DFT results

Zr6RuTeSe [P-6, No. 174]
functional: hybrid DFT (HSE06)
longitudinal speed of sound in a polycrystal: 5.310 km/s
transverse speed of sound in a polycrystal: 2.946 km/s
elastic Debye temperature: 356.9 K

La2Pt4CuSi3 (lanthanum platinum copper silicide) [C222, No. 21], Ge_Si defect (5-fold site), sublattice concentration 1/9
functional: N12
remark: doubtful: it includes the strain energy of another functional's geometry
substitution energy: 0.48 eV